Relaxed structures from a DFT study of S on P's site at the In core of the 30° Shockley partial in InP (F-43m)

They can include metastable forms and reference structures, such as a clean host or a free molecule. Learned potentials proposed many of the starting structures, and made any amorphous part.

The defect in the dipole's cell (In288P287S, charge +1), relaxed in r2SCAN:
576
Lattice="22.3452 -20.4671 0.9988 21.172 20.4671 -0.9253 0 0 16.707" pbc="T T T"
P 13.006 9.791 -0.405
In 27.539 7.224 -0.252
P 27.511 9.777 -0.256
In 15.435 10.631 -0.275
In 29.904 10.646 -0.34
P 17.894 6.388 -0.227
P 25.139 6.373 -0.196
In 20.313 7.227 -0.192
P 20.284 9.782 -0.206
In 22.697 10.628 -0.202
P 15.467 13.193 -0.249
P 22.7 13.184 -0.161
In 17.892 14.04 -0.171
In 25.104 14.036 -0.197
In 25.213 3.819 -0.136
P 17.966 16.598 -0.075
P 25.131 16.59 -0.112
In 20.39 17.467 -0.054
In 15.859 0.443 0.034
In 22.937 0.412 0.023
P 13.522 -0.479 0.14
In 27.996 -2.986 0.237
In 13.549 -3.034 0.294
P 30.529 -7.228 0.392
P 32.978 -3.743 0.372
In 11.177 -6.566 0.485
In 32.949 -6.326 0.485
P 11.227 -4.051 0.495
P 8.737 -7.282 0.621
In 6.347 -3.006 0.741
In 35.419 -2.939 0.854
P 6.394 -0.443 0.875
In 4.061 0.469 0.996
P 42.962 -0.441 1.102
In 40.569 0.42 1.171
P 4.406 3.004 1.247
P 35.623 -0.406 1.29
In 6.859 3.834 1.306
P 6.921 6.39 1.421
In 35.934 3.9 1.529
P 9.976 -0.638 1.633
P 35.974 6.444 1.563
In 9.36 7.206 1.617
P 11.892 2.922 1.718
P 33.538 3.105 1.679
In 31.14 7.291 1.71
P 31.132 9.833 1.728
In 11.795 10.671 1.665
In 14.303 3.827 1.844
P 14.244 6.384 1.764
P 28.761 6.385 1.824
P 16.654 9.787 1.824
In 26.309 10.628 1.841
In 28.819 3.828 1.893
P 21.524 6.376 1.904
In 16.669 7.229 1.851
In 23.933 7.223 1.894
P 23.903 9.779 1.883
In 19.074 10.632 1.881
P 19.093 13.19 1.921
P 26.306 13.182 1.877
In 21.507 14.043 1.937
P 31.262 -0.463 1.985
P 19.183 2.975 1.953
P 26.427 2.966 1.953
In 21.595 3.821 1.968
P 21.567 16.601 2.031
In 23.978 17.468 2.002
P 24.174 -0.444 2.109
In 12.245 0.412 2.143
In 19.346 0.426 2.134
In 26.572 0.411 2.073
In 21.932 -16.619 2.248
P 16.945 -0.427 2.184
P 19.52 -17.485 2.295
P 22.003 -14.062 2.335
In 24.421 -13.211 2.341
In 21.996 -6.392 2.339
P 21.928 -3.838 2.263
In 17.102 -2.979 2.299
In 24.341 -2.995 2.271
In 33.509 0.637 2.338
In 17.208 -13.186 2.401
P 24.444 -10.653 2.372
P 17.203 -10.635 2.427
In 19.613 -9.791 2.376
In 26.865 -9.809 2.417
P 19.584 -7.237 2.358
P 26.855 -7.25 2.385
In 14.753 -6.402 2.448
P 14.708 -3.847 2.409
P 29.23 -3.843 2.358
In 31.65 -2.965 2.397
In 29.277 -6.401 2.461
In 9.963 -3.102 2.478
P 31.727 -10.685 2.562
In 12.376 -9.815 2.569
P 12.357 -7.267 2.609
P 34.164 -7.22 2.601
In 7.532 -6.435 2.718
In 36.599 -6.404 2.829
P 7.56 -3.885 2.778
In 7.826 0.43 2.805
P 36.661 -3.844 2.923
In 39.108 -3.013 3.02
P 2.975 -0.439 3.103
P 39.372 -0.463 3.241
In 0.587 0.434 3.164
In 36.984 0.368 3.357
P 8.134 2.93 3.378
P 37.1 2.955 3.571
In 10.592 3.726 3.746
P 10.584 6.31 3.728
In 34.774 7.276 3.668
In 32.375 3.98 3.797
P 32.348 6.508 3.791
In 13.001 7.213 3.834
P 13.006 9.787 3.773
In 29.924 10.658 3.831
In 27.553 7.237 3.918
P 27.525 9.791 3.918
In 15.431 10.635 3.903
P 15.456 13.199 3.931
P 15.526 2.971 3.97
P 30.036 2.962 3.96
In 17.954 3.818 4.027
In 25.217 3.822 4.037
P 17.888 6.375 3.952
P 25.152 6.377 3.977
In 20.307 7.222 3.987
P 20.287 9.78 3.97
In 22.7 10.632 3.976
P 22.716 13.192 4.014
In 17.882 14.039 4.011
In 25.125 14.051 3.98
In 30.117 0.381 4.11
P 22.817 2.969 4.063
P 17.946 16.597 4.115
P 25.192 16.612 4.062
In 20.367 17.462 4.128
P 27.729 -0.456 4.198
P 20.582 -0.438 4.207
In 15.66 0.426 4.236
In 22.975 0.418 4.189
P 23.127 -17.474 4.334
In 25.549 -16.612 4.341
In 20.72 -2.989 4.346
In 18.32 -16.627 4.397
P 25.627 -14.056 4.434
In 20.8 -13.207 4.43
P 23.207 -7.244 4.436
In 18.379 -6.393 4.449
P 18.318 -3.839 4.38
P 25.562 -3.849 4.378
In 27.98 -3 4.42
P 13.221 -0.435 4.369
P 18.391 -14.065 4.474
In 28.053 -13.209 4.501
P 20.813 -10.648 4.463
P 28.09 -10.647 4.517
In 16.004 -9.795 4.527
In 23.228 -9.801 4.457
P 15.976 -7.245 4.519
In 25.627 -6.405 4.463
P 32.99 -3.733 4.544
In 13.476 -2.985 4.476
P 13.603 -10.652 4.622
In 30.519 -9.799 4.63
P 30.533 -7.225 4.568
In 11.114 -6.357 4.671
In 32.952 -6.319 4.66
P 11.058 -3.767 4.689
P 8.734 -7.258 4.796
In 6.435 -2.999 4.909
In 35.457 -2.977 5.022
P 6.74 -0.44 4.999
In 4.295 0.428 5.138
In 33.594 0.649 5.137
P 42.883 -0.445 5.294
In 40.496 0.425 5.374
P 4.443 2.982 5.412
P 35.838 -0.475 5.487
In 6.882 3.818 5.463
P 6.932 6.38 5.584
In 35.955 3.9 5.672
P 35.981 6.446 5.739
In 9.364 7.206 5.786
In 11.795 10.672 5.84
P 11.84 2.887 5.926
P 33.568 3.104 5.854
P 14.229 6.36 5.945
In 31.137 7.299 5.896
P 31.13 9.839 5.91
In 14.273 3.796 6.033
In 28.812 3.831 6.027
P 28.758 6.389 5.999
In 16.657 7.217 6.026
P 16.649 9.778 5.998
In 26.31 10.62 6.016
P 19.193 2.975 6.127
P 26.42 2.967 6.13
In 21.604 3.821 6.144
P 21.528 6.375 6.079
In 23.938 7.22 6.067
P 23.904 9.775 6.059
In 19.071 10.625 6.056
P 19.096 13.184 6.092
P 26.3 13.173 6.059
In 21.51 14.043 6.107
P 31.471 -0.385 6.182
P 21.575 16.601 6.194
In 23.985 17.477 6.159
P 16.968 -0.436 6.281
P 24.148 -0.447 6.302
In 19.363 0.426 6.268
In 26.536 0.413 6.272
In 21.925 -16.615 6.43
P 21.924 -3.839 6.449
P 19.514 -17.482 6.474
P 22.001 -14.058 6.513
In 24.416 -13.199 6.52
P 24.446 -10.642 6.548
P 19.582 -7.235 6.543
In 21.994 -6.394 6.521
P 14.71 -3.855 6.535
P 29.258 -3.818 6.53
In 17.102 -2.987 6.455
In 24.336 -2.997 6.452
In 17.212 -13.184 6.574
P 17.205 -10.632 6.611
In 19.614 -9.789 6.557
In 26.869 -9.798 6.597
P 26.866 -7.237 6.562
In 14.759 -6.409 6.605
In 29.29 -6.383 6.636
In 31.679 -2.913 6.568
In 12.102 0.403 6.564
P 31.728 -10.686 6.736
In 12.375 -9.819 6.701
P 12.361 -7.273 6.698
P 34.161 -7.22 6.777
In 7.528 -6.453 6.907
In 9.926 -3.102 6.918
In 36.595 -6.406 7.018
P 7.529 -3.907 7
P 36.647 -3.846 7.129
In 39.087 -2.998 7.208
P 3.007 -0.428 7.191
In 7.682 0.448 7.232
In 0.612 0.435 7.28
P 39.31 -0.444 7.464
In 36.922 0.45 7.603
P 8.09 2.967 7.58
P 9.932 -0.629 7.743
P 37.103 3.006 7.754
In 34.763 7.291 7.831
In 10.56 3.746 7.942
In 32.356 3.916 7.931
P 10.575 6.324 7.907
P 13.005 9.791 7.949
P 32.355 6.464 7.959
In 12.996 7.218 8.011
In 29.909 10.639 8.013
P 15.555 2.976 8.142
P 30.001 2.999 8.128
P 17.895 6.388 8.126
In 27.549 7.218 8.097
P 20.285 9.782 8.147
P 27.515 9.772 8.098
In 15.434 10.631 8.079
P 15.467 13.193 8.106
In 30.173 0.449 8.207
P 22.816 2.966 8.245
In 17.968 3.836 8.197
In 25.221 3.817 8.218
P 25.145 6.372 8.158
In 20.313 7.227 8.161
In 22.697 10.628 8.15
P 22.7 13.184 8.192
In 17.892 14.039 8.183
In 25.105 14.035 8.156
P 25.131 16.59 8.241
P 27.785 -0.438 8.344
P 17.967 16.598 8.277
In 20.391 17.468 8.299
P 20.535 -0.432 8.393
In 15.859 0.443 8.387
In 22.939 0.413 8.377
P 23.136 -17.475 8.503
In 25.56 -16.614 8.501
In 20.702 -2.984 8.524
P 13.522 -0.479 8.493
In 18.336 -16.616 8.579
P 25.631 -14.058 8.6
In 20.805 -13.203 8.609
P 20.82 -10.645 8.64
In 23.234 -9.797 8.636
P 23.216 -7.24 8.612
In 18.365 -6.387 8.628
In 25.634 -6.396 8.638
P 18.295 -3.831 8.56
P 25.576 -3.839 8.553
In 13.549 -3.034 8.647
In 27.995 -2.985 8.587
P 18.396 -14.057 8.651
In 28.06 -13.222 8.668
P 28.091 -10.657 8.692
In 15.988 -9.789 8.702
P 15.956 -7.235 8.7
P 30.528 -7.229 8.745
P 32.973 -3.745 8.721
P 13.577 -10.624 8.798
In 30.517 -9.804 8.805
In 11.177 -6.567 8.838
In 32.948 -6.328 8.837
P 11.227 -4.052 8.849
P 8.739 -7.287 8.975
In 6.347 -3.006 9.093
In 35.412 -2.94 9.202
P 6.395 -0.443 9.228
In 4.061 0.469 9.35
P 42.963 -0.44 9.456
In 40.571 0.422 9.521
P 35.621 -0.399 9.638
P 4.407 3.004 9.601
In 6.859 3.834 9.66
P 6.921 6.391 9.775
In 35.947 3.907 9.853
P 35.976 6.449 9.902
P 9.976 -0.638 9.986
P 33.538 3.141 10.025
In 9.36 7.207 9.971
In 11.795 10.673 10.019
P 11.892 2.923 10.072
P 14.244 6.384 10.117
In 31.145 7.287 10.054
P 31.134 9.829 10.088
In 14.303 3.827 10.197
In 28.826 3.827 10.238
P 28.765 6.384 10.183
In 16.669 7.229 10.204
In 23.933 7.224 10.244
P 16.654 9.787 10.178
P 23.903 9.779 10.236
In 19.074 10.631 10.234
In 26.309 10.628 10.191
P 26.306 13.182 10.229
P 31.265 -0.458 10.333
P 19.183 2.975 10.306
P 26.434 2.967 10.314
In 21.595 3.821 10.32
P 21.524 6.376 10.256
P 19.093 13.19 10.274
In 21.507 14.043 10.29
In 26.575 0.411 10.423
P 21.568 16.601 10.384
In 23.979 17.468 10.355
P 16.945 -0.427 10.538
P 24.176 -0.442 10.463
In 12.245 0.412 10.496
In 19.345 0.426 10.487
In 21.936 -16.618 10.606
P 21.929 -3.837 10.617
In 24.342 -2.994 10.624
In 33.501 0.675 10.618
P 19.525 -17.484 10.653
P 22.005 -14.061 10.689
In 17.212 -13.183 10.746
In 24.423 -13.21 10.696
P 24.445 -10.651 10.726
In 19.615 -9.789 10.728
P 19.585 -7.235 10.711
P 26.856 -7.248 10.739
In 21.997 -6.391 10.693
P 29.232 -3.839 10.711
In 17.102 -2.979 10.653
In 31.653 -2.963 10.746
P 17.204 -10.633 10.778
In 26.866 -9.807 10.771
In 14.753 -6.402 10.801
In 29.278 -6.399 10.814
P 14.708 -3.847 10.762
In 9.963 -3.103 10.832
P 31.727 -10.684 10.916
In 12.376 -9.814 10.917
P 12.357 -7.267 10.963
P 34.164 -7.217 10.954
In 7.533 -6.435 11.069
P 7.56 -3.885 11.131
In 36.599 -6.4 11.182
In 7.826 0.43 11.158
P 36.658 -3.836 11.275
In 39.11 -3.015 11.372
P 2.975 -0.439 11.457
In 0.588 0.435 11.517
P 39.375 -0.463 11.593
In 36.987 0.355 11.706
P 8.135 2.93 11.732
P 37.088 2.948 11.909
In 34.783 7.281 12.001
In 10.593 3.726 12.099
In 32.329 4.006 12.078
P 10.584 6.31 12.082
P 13.006 9.788 12.126
P 32.355 6.516 12.161
In 13.001 7.214 12.188
In 29.921 10.662 12.183
P 15.526 2.971 12.323
P 30.037 2.954 12.331
P 17.887 6.375 12.305
P 25.148 6.379 12.331
In 20.306 7.222 12.339
In 27.546 7.242 12.265
P 20.286 9.78 12.323
P 27.523 9.795 12.271
In 15.431 10.636 12.256
In 22.699 10.633 12.328
P 15.456 13.201 12.282
In 25.124 14.051 12.332
P 22.814 2.969 12.416
In 17.953 3.818 12.38
In 25.212 3.824 12.388
P 22.716 13.192 12.367
In 17.883 14.039 12.365
P 25.192 16.613 12.415
In 22.974 0.417 12.542
In 30.12 0.368 12.466
P 17.946 16.598 12.468
In 20.367 17.462 12.481
P 27.731 -0.455 12.552
P 20.581 -0.438 12.561
In 15.659 0.426 12.589
P 23.129 -17.474 12.692
In 18.322 -16.626 12.75
In 25.551 -16.611 12.696
P 18.318 -3.84 12.734
P 25.564 -3.847 12.732
In 20.72 -2.99 12.7
P 13.22 -0.434 12.722
P 18.386 -14.065 12.825
P 25.628 -14.055 12.788
In 20.8 -13.208 12.783
P 20.812 -10.649 12.816
In 23.228 -9.801 12.811
P 23.208 -7.243 12.79
In 18.379 -6.393 12.803
In 25.628 -6.404 12.817
In 13.476 -2.985 12.829
In 27.982 -3 12.774
In 28.054 -13.208 12.855
P 28.091 -10.646 12.871
In 16.005 -9.795 12.878
P 15.976 -7.246 12.873
P 30.534 -7.221 12.922
P 32.989 -3.727 12.899
P 13.603 -10.651 12.975
In 30.519 -9.796 12.984
In 11.114 -6.357 13.025
In 32.953 -6.317 13.014
P 11.058 -3.767 13.043
P 8.733 -7.255 13.15
In 6.435 -2.999 13.261
In 35.455 -2.976 13.376
P 6.739 -0.44 13.352
In 33.584 0.609 13.415
In 4.295 0.428 13.491
P 42.883 -0.444 13.647
In 40.496 0.425 13.727
P 35.837 -0.46 13.845
P 4.445 2.982 13.767
In 6.884 3.817 13.817
P 6.933 6.38 13.938
In 36.033 3.918 14.019
P 35.962 6.447 14.091
In 9.364 7.206 14.14
S 33.563 3.151 14.208
In 31.119 7.311 14.25
In 11.795 10.673 14.193
P 11.841 2.888 14.279
P 14.23 6.361 14.299
P 31.127 9.846 14.264
In 14.273 3.796 14.386
In 28.796 3.845 14.382
P 21.525 6.375 14.432
P 28.747 6.397 14.352
In 16.657 7.217 14.38
In 23.934 7.222 14.419
P 16.649 9.778 14.35
P 23.901 9.776 14.413
In 19.071 10.625 14.409
In 26.306 10.623 14.369
P 19.096 13.184 14.446
P 26.299 13.175 14.413
P 31.482 -0.361 14.547
P 19.19 2.975 14.48
P 26.413 2.967 14.481
In 21.6 3.821 14.496
In 21.51 14.043 14.461
P 21.575 16.602 14.548
In 23.985 17.477 14.512
P 16.967 -0.436 14.634
In 19.361 0.425 14.622
In 26.534 0.412 14.625
P 24.146 -0.448 14.655
P 19.508 -17.482 14.829
In 21.923 -16.615 14.784
P 21.924 -3.841 14.803
In 17.102 -2.988 14.808
In 24.336 -2.998 14.806
P 21.999 -14.057 14.866
In 17.212 -13.19 14.927
In 24.416 -13.198 14.873
P 24.447 -10.64 14.902
In 19.611 -9.794 14.91
P 19.58 -7.24 14.896
P 26.87 -7.233 14.916
In 21.993 -6.396 14.875
P 14.709 -3.856 14.888
P 29.267 -3.807 14.885
In 31.692 -2.904 14.93
In 12.103 0.404 14.918
P 17.199 -10.639 14.964
In 26.871 -9.795 14.951
In 14.759 -6.409 14.959
In 29.294 -6.375 14.991
P 31.729 -10.685 15.089
In 12.375 -9.82 15.055
P 12.36 -7.274 15.052
P 34.161 -7.218 15.131
In 7.526 -6.45 15.26
In 9.927 -3.101 15.272
In 36.596 -6.404 15.37
P 7.528 -3.904 15.353
P 36.647 -3.843 15.481
P 3.006 -0.428 15.545
In 39.089 -2.999 15.562
In 0.611 0.435 15.633
In 7.682 0.448 15.585
P 39.31 -0.444 15.816
P 8.09 2.966 15.934
In 36.922 0.437 15.974
P 9.932 -0.628 16.097
P 37.079 2.998 16.118
In 34.772 7.294 16.206
In 10.561 3.746 16.296
P 10.575 6.324 16.261
P 32.357 6.477 16.301
In 32.313 3.951 16.385
In 12.997 7.217 16.364
P 15.555 2.976 16.496
P 29.986 2.991 16.469
In 30.17 0.441 16.582
P 22.81 2.965 16.597
In 17.968 3.837 16.551
P 20.534 -0.433 16.746
P 27.78 -0.438 16.697
P 23.136 -17.476 16.855
In 18.326 -16.618 16.933
In 25.56 -16.614 16.853
P 18.294 -3.833 16.913
P 25.577 -3.84 16.906
In 20.701 -2.985 16.877
P 18.389 -14.06 17.007
P 25.631 -14.058 16.953
In 20.801 -13.205 16.963
In 28.061 -13.222 17.021
P 28.091 -10.656 17.045
P 20.817 -10.648 16.993
In 23.232 -9.798 16.989
P 23.215 -7.241 16.966
In 18.364 -6.388 16.982
In 25.634 -6.397 16.992
In 15.989 -9.79 17.059
P 15.955 -7.236 17.053
P 13.576 -10.624 17.153
In 30.517 -9.803 17.158
